Calculated properties

- In2SnGeTe4 (P2/m), Sb substituting for Ge, 1 in 4: SCAN+rVV10 density of states within about 0.4 eV of the Fermi energy 0.396 states/eV per atom
- Mg2YAu (F-43m): LDA density of states within about 0.4 eV of the Fermi energy 0.531 states/eV per atom
- Pt4NiPd5Cu2 (I4/mmm): PBEsol density of states within about 0.4 eV of the Fermi energy 1.272 states/eV per atom, spin polarization ratio near the Fermi energy -14.40 %, isotropic shear modulus μ (Hill approximation) 75.89 GPa, Hill Young's modulus E_H 204.6 GPa, maximum zone-centre phonon frequency ω_max of the modelled cell 238.4 1/cm, maximum atom-resolved spin moment 0.825 Bohr magnetons
- YCuMnTe3 (Cmcm), Ga_Mn, 1 out of 6: r²SCAN density of states within about 0.4 eV of the Fermi energy 0.212 states/eV per atom, spin polarization ratio near the Fermi energy 54.26 %, total spin magnetic moment of the cell 24.12 Bohr magnetons, maximum atom-resolved spin moment 4.379 Bohr magnetons